Simulation summary

NaCl-type SeSn (001) surface, 6.0 Å thick film
functional: hybrid DFT (HSE06)
computed energy band gap: 1.47 eV
lab value: bulk SeSn (Pnma): band gap = 0.9 eV (approximate)

SnGe (Pmma)
functional: DFT-PBEsol
computed energy band gap: 0.00 eV